crystal & symmetry & case & expt. & functional & result \\
\hline
LuLaS$_3$ & Cmcm & start: r²SCAN & - & G0W0 from r²SCAN & minimum over k of E$_c$(k) − E$_v$(k) in r2SCAN-based G0W0 2.42 eV; direct QP gap minus fundamental QP gap (G_0W_0 from r2SCAN) 0.42 eV \\
PtLuSi$_2$ & Immm & - & - & r²SCAN & atomic volume 17 Å³/atom \\
CrSrBaF$_6$ & Pmmm & - & - & r²SCAN+U & enthalpy of formation -3.5 eV per atom \\
U3Ir4Ge4 & Immm & - & - & r²SCAN & calculated density 14.08 g/cm³; ΔE vs. competing phases 30 meV atom⁻¹; cohesive energy (E$_{coh}$) 6.17 eV per atom; Fermi-level density of states 0.53 per eV per atom \\
TiNaF$_4$ & Pbcn & - & - & r²SCAN & calculated density 3.09 g/cm³; ΔE vs. competing phases -24 meV atom⁻¹; cohesive energy (E$_{coh}$) 5.02 eV per atom \\
ordered Rb$_{1.5}$Li$_{0.5}$PbO$_{3}$ & C2/m & - & - & r²SCAN+rVV10 & calculated density 6.83 g/cm³; ΔE vs. competing phases 14 meV atom⁻¹; cohesive energy (E$_{coh}$) 3.73 eV per atom \\
MoTiBr$_6$ & F222 & - & - & r²SCAN+rVV10 & calculated E$_g$ 0.7 eV \\
MnCs$_3$Te$_3$ & P6$_3$/m & - & - & GGA-PBE & calculated E$_g$ 0.0 eV \\
CrB$_2$ & P$\bar{6}$m2 & - & CrB2 (P6/mmm): formation enthalpy = -130 kJ/mol (298 K) & GGA-PBE & enthalpy of formation -0.4 eV per atom \\
FeNiO$_2$ & C2/m & - & - & r²SCAN+U+rVV10 & max. atomic moment 3.37 μ_B; magnetic polarization J 0.00 T; magnetic energy difference ΔE = E$_{other}$ − E$_{FM}$ (lowest-energy other order) -92 meV per magnetic atom \\
Ag3Au5S4 & P-1 & - & - & r²SCAN+rVV10 & magnetic moment per atom 0.0 μ_B/atom \\
AgKF$_4$ & I4/mcm & - & density = 3.81 g/cm³ (KBrF4 type, powder, X-ray density) & r²SCAN & calculated density 3.76 g/cm³; ΔE vs. competing phases -82 meV atom⁻¹; cohesive energy (E$_{coh}$) 3.13 eV per atom \\